Simulation summary

O-vacancy–2F complex near the interface of a HfO₂ overlayer on Ge(001), 0.4 Å into the amorphous HfO2 from interface 1, the upper (001) face of Ge against HfO2
functional: HSE
remark: one site in one model; this method missed its lab check
a_iso (73Ge, atom with the most spin, q = -1): -190.7 MHz

regular Si-Si bond with added H and OH near the interface of SiO2 on Si0.75Ge0.25(001) strained to Si, 1.6 Å into the Si0.75Ge0.25 from interface 1
functional: HSE
remark: one site in one model; its depth differs with its charge; this method missed its lab check
a_iso (73Ge, atom with the most spin, q = +1): -129.4 MHz